| Crystal | Space group | System | Theory | Remark | E_surf [J m-2] |
|---|---|---|---|---|---|
| Ag2SiTe3(010) | P21/c | film thickness 10.9 Å | PET-OMAD-S (machine-learned potential) | - | 0.3 |
| LaSrAsS(11-20) | R3m | film thickness 8.6 Å | SCAN+rVV10 | doubtful: it includes the strain energy of another functional's geometry | 1.1 |